With transition-state theory on HSE06-D3(BJ)//r2SCAN+rVV10 with a ωB97M-V cluster correction, we obtain for the etch step (*O)3Si(NH2) + HCl(g) → (*O)2SiCl(NH2) + *OH (HCl breaking the Si-O back bond) on OH-terminated SiO2(101) (α-cristobalite, single silanols, 4.9 OH nm⁻²) (1.63 nm² cell) (remark: r2SCAN+rVV10 missed its lab check on barriers; a higher saddle may lie on the way; a proton is already shared or passed in the adsorbed state) a log10 of the rate constant of crossing the barrier in s⁻¹ (from the adsorbed state, 25 °C) of -18.9, a log10 of the rate constant of crossing the barrier in s⁻¹ (from the adsorbed state, 250 °C) of -5.3 and a log10 of the rate constant of crossing the barrier in s⁻¹ (from the adsorbed state, 600 °C) of 2.0.

With transition-state theory on HSE06-D3(BJ)//r2SCAN+rVV10, we obtain for the etch step (*N)2SiF2 + HF(g) + H2O(g) → (*N)SiF3 + *NH + H2O(g) (HF breaking the Si-N back bond, with H2O as the proton's relay; once the site has reacted with 1 HF) on β-Si3N4(10-10) with 4.5 × 10¹⁴ NH2/cm² and 4.5 × 10¹⁴ NH/cm² (1.32 nm² cell) (remark: r2SCAN+rVV10 missed its lab check on barriers; a lower path may exist) a log10 of the rate constant of crossing the barrier in s⁻¹ (from the adsorbed state, 25 °C) of -25.9, a log10 of the rate constant of crossing the barrier in s⁻¹ (from the adsorbed state, 250 °C) of -9.3 and a log10 of the rate constant of crossing the barrier in s⁻¹ (from the adsorbed state, 600 °C) of -0.4.

With transition-state theory on rev-vdW-DF2//r2SCAN+rVV10, we obtain for the etch step (*Ge)SiHCl2 → *GeH + SiCl2(g) (SiCl2 leaving) on H-Ge(111) surface with each top Ge atom singly terminated (1.25 nm² cell) (remark: r2SCAN+rVV10 missed its lab check on barriers) a log10 of the rate constant of crossing the barrier in s⁻¹ (25 °C) of -18.5, a log10 of the rate constant of crossing the barrier in s⁻¹ (250 °C) of -4.9 and a log10 of the rate constant of crossing the barrier in s⁻¹ (600 °C) of 2.3.